Computed values

| Compound | Symmetry | System | Method | Remark | Result |
|---|---|---|---|---|---|
| MgPd6Ga8 | R-3 | - | DFT-PBEsol | - | volume 16.2 Å³ per atom |
| tetragonal Rb$_2$CaCl$_2$I$_2$ | #139 | - | DFT-PBEsol | - | lowest optical phonon at the zone centre (negative if imaginary) 30.59 cm⁻¹ |
| NaH3ZnO3 | P42bc | (100) surface, 10.7 Å film | DFT-HSE06 | - | surface energy 0.46 J/m² |
| LiFeSi$_2$O$_6$ pyroxene(001) slab | #15 | 9.9 Å thick film | SevenNet-0 (machine-learned potential) | not the ground state | surface energy 1.06 J/m² |
| LaPt2ZnSi | P4/nmm | (100) surface, 8.4 Å film | rev-vdW-DF2 | - | density of states within about 0.2 eV of the Fermi level 0.632 states/eV per atom |
| BaPbHf2O6 | Amm2 | neutral O vacancy (2-fold site), 30-atom cell, from the pure elements | SevenNet-0 (machine-learned potential) | - | formation energy 5.79 eV |
| tetragonal RbKCaH$_4$ | #107 | - | DFT (LDA) | doubtful | hole mass (harmonic mean over directions) 2.196 m_e |
| tetragonal Ag$_8$In(100) slab | #139 | 8.7 Å thick film | DFT-HSE06 | - | calculated band gap 0.00 eV |
| triclinic Ga$_7$As$_5$Sb$_2$ | #1 | neutral Ga on the As site (GaAs) (site 3 of 5), 28-atom cell, μ$_i$ = μ$_i$(pure element) | TM | doubtful: it includes the strain energy of another functional's geometry | formation energy 1.70 eV |
| monoclinic ordered InP$_{0.6}$Sb$_{0.4}$ | #5 | - | DFT-HSE06 | - | calculated smallest direct gap 0.771 eV |
| tetragonal MgGa$_2$Al$_2$(100) slab | #139 | 8.2 Å thick film | DFT-HSE06 | doubtful | density of states within about 0.2 eV of the Fermi level 0.301 states/eV per atom |
| monoclinic In$_2$GaTe$_2$Se | #5 | I-on-Se substitution (ISe), sublattice concentration 1/5 | DFT-r2SCAN | - | lattice constant a 7.553 Å; lattice constant b 12.73 Å; lattice constant c 4.261 Å; mean distance from the doped site to its 6 nearest neighbours 3.247 Å; change in volume per atom 3.579 % |
| trigonal W$_2$TiMoTe$_8$ | #156 | neutral W vacancy (VW) (site 2 of 2), 36-atom cell, μ$_i$ = μ$_i$(pure element) | r²SCAN+rVV10 | - | formation energy 3.20 eV |
| orthorhombic WIr$_2$Al$_8$(001) slab | #71 | 5.5 Å thick film | DFT-PBEsol | - | work function 4.56 eV |
| La3Mn2N5 | Immm | (100) surface, 5.4 Å film | DFT (LDA) | not the ground state | magnetic moment 0.40 μB per atom |
| FeCoPtNi5 | P4/mmm | neutral Ni vacancy (next to 4 Fe and 8 Ni), 32-atom cell | N12 | - | density of states within about 0.4 eV of the Fermi level 1.192 states/eV per atom; spin polarisation near the Fermi level -52.00 %; net spin moment of the cell 29.66 μB; largest spin moment on one atom 2.753 μB |
| orthorhombic ordered Ta$_{1.5}$Nb$_{0.5}$Ru | #38 | - | DFT-PBEsol | doubtful: the average over energy may be far from the value at the Fermi level itself, and can even change the other way | density of states within about 0.4 eV of the Fermi level 0.815 states/eV per atom |
| ZrPtSi2 | Cmcm | (001) surface, 7.8 Å film | DFT-HSE06 | doubtful: it includes the strain energy of another functional's geometry | surface energy 1.68 J/m² |
| Heusler HfNi$_2$Al(110) slab | #225 | 6.4 Å thick film | WC | doubtful: it includes the strain energy of another functional's geometry | surface energy 2.14 J/m² |
| HgSnBi2 | - | (11-20) film, about 9 Å thick ({110} on the underlying cubic axes), with Mg for the outermost Hg | DFT-HSE06 | doubtful | density of states within about 0.2 eV of the Fermi level 0.460 states/eV per atom |
| hexagonal Y$_3$Pd$_2$Ga$_3$Ge | #189 | - | PET-OMat-S (machine-learned potential) | - | volume 20.3 Å³ per atom |
| tetragonal CoNiAu$_2$Sn$_8$ | #139 | - | DFT-r2SCAN | - | density of states within about 0.4 eV of the Fermi level 0.436 states/eV per atom |
| Zr3Ir2AuAl3 | P-62m | (10-10) surface, 6.3 Å film | DFT-r2SCAN | - | mean distance to the nearest neighbour 2.629 Å; distance between the film's outermost nuclei 4.794 Å; shortest distance between two atoms 2.564 Å |
| Rh$_2$Ge | - | (100)-oriented slab, ca. 11 Å thick | DFT-r2SCAN | - | density of states within about 0.2 eV of the Fermi level 0.808 states/eV per atom |